| Crystal | Space group | System | Method | Result |
|---|---|---|---|---|
| Ga2GeTe | I-42d | - | r2SCANh | theoretical smallest valence-to-conduction band separation at the same k-point 1.18 eV; theoretical band gap including spin-orbit coupling 1.00 eV; density ρ 5.35 g/cm^3; energy above the lowest-energy combination of other phases -23 meV atom⁻¹ |
| Ruddlesden–Popper Ca3Mn2O7 | Cmc21 | - | r2SCAN+U | net magnetization 0.00 Bohr magnetons per atom |
| Na2HgSiTe4 | I-4 | - | r2SCAN+rVV10 | net magnetization 0.00 Bohr magnetons per atom |
| InSn2Bi | Pmmn | - | r2SCAN+rVV10 | shear elastic modulus 24 GPa; modulus of elasticity 64 GPa |
| Hf5C4N | Immm | - | DFT (r2SCAN) | ΔH_f -1.32 eV atom⁻¹ |
| MgHf5N5 | C2/m | (101) surface | DFT (r2SCAN) | surface formation energy 1.68 J m⁻² |
| SrCa2P2 | P-3m1 | - | r2SCAN+rVV10 | density ρ 2.70 g/cm^3; energy above the lowest-energy combination of other phases -40 meV atom⁻¹; crystal binding energy relative to isolated atoms 4.05 eV atom⁻¹ |
| NbWSi | Pnma | - | DFT (r2SCAN) | charge-current spin polarization P_j (majority spin positive) 0.00 %; lowest Drude plasma frequency in any crystal direction 3.51 eV; largest principal plasma frequency 4.73 eV; ρλ product 13.5 10⁻¹⁶ Ω m²; best-axis resistivity scaling figure of merit ρ_0 × λ 10.2 10⁻¹⁶ Ω m²; ρλ along the worst axis 16.9 10⁻¹⁶ Ω m² |
| Ti3Rh2Cd3 | P-62m | (10-10) surface, sites: 2 | RPA, on RPBE's structures | CO adsorption energy (RPA) -1.84 eV |
| Be31CoO32 | Fmm2 | - | DFT (r2SCAN) | density ρ 3.04 g/cm^3; energy above the lowest-energy combination of other phases 37 meV atom⁻¹; crystal binding energy relative to isolated atoms 6.22 eV atom⁻¹ |
| CsMo3Cl7 | P-31c | - | r2SCAN+rVV10 | ΔH_f -1.44 eV atom⁻¹ |
| Ca2YBiO6 | P21/c | - | DFT (r2SCAN) | V/N 13.8 Å^3/atom |